DFT results

rhombohedral NaLaTe₂ in R3̄m, (101̄0) surface plane, 6.6 Å slab; DFT (PBEsol); surface energy 0.58 J/m²
RuNi2Si6 in P-3m1, (10-10) surface, 10.0 Å film; DFT (PBEsol); surface energy 1.59 J/m²
orthorhombic Fe₃Co₂ in Fmmm, (010) surface plane, 7.9 Å slab; PET-OMat-S (machine-learned potential); surface energy 2.35 J/m²
orthorhombic SnSiO₄ in C222₁, (110) surface plane, 15.3 Å slab; SevenNet-0 (machine-learned potential); surface energy 0.50 J/m²